Computed values

Within GGA-PBEsol, the Ti-Zn-Sn compound Ti6ZnSn (Pm-3, no. 200) (on the lattice of Ti6ZnGa) is found to have a phonon-limited resistivity at 300 K of 63.2 μΩ cm.

WV2C2Si (P63/mmc, no. 194) (on the lattice of WTi2C2Si) was studied in GGA-PBEsol (remark: doubtful), where its phonon-limited resistivity at 300 K equals 66.9 μΩ cm.

the nickel aluminum arsenide Ni5AlAs (P4/mmm, no. 123) was studied in r²SCAN, where its phonon-limited resistivity at 300 K equals 11.7 μΩ cm.

Within GGA-PBEsol, the niobium vanadium tungsten silicide NbVWSi6 (Fmm2, no. 42) is found to have a phonon-limited resistivity at 300 K of 13.6 μΩ cm.

Within GGA-PBEsol, rock-salt zirconium mononitride (Fm-3m, no. 225) is found to have a phonon-limited resistivity at 300 K of 11.2 μΩ cm. As measured, ZrN (Fm-3m) has a resistivity of 20 μΩ cm (ceramic).

the Nb-Mo-Cu-Al compound Nb3Mo3CuAl (R3, no. 146) was studied in GGA-PBEsol (remark: doubtful), where its phonon-limited resistivity at 300 K equals 147.8 μΩ cm.

Ca2Au3Ga (Cm) was studied in GGA-PBEsol, where its phonon-limited resistivity at 300 K equals 27.3 μΩ cm.

Ti2NbCu6 (P6/mmm) was studied in GGA-PBEsol, where its phonon-limited resistivity at 300 K equals 19.2 μΩ cm.

the tungsten vanadium carbide W3VC4 (Cmm2, no. 35) was studied in GGA-PBEsol, where its phonon-limited resistivity at 300 K equals 18.1 μΩ cm.

the copper nickel silicide CuNi2Si (P4/mmm, no. 123) was studied in GGA-PBEsol, where its phonon-limited resistivity at 300 K equals 11.0 μΩ cm.

the yttrium aluminum nitride Y6Al2N (Fm-3m, no. 225) was studied in r²SCAN (remark: doubtful: two programs disagree under PBEsol), where its phonon-limited resistivity at 300 K equals 89.9 μΩ cm.

the Ni-Al compound NiAl4 (R-3m, no. 166) was studied in GGA-PBEsol, where its phonon-limited resistivity at 300 K equals 6.1 μΩ cm.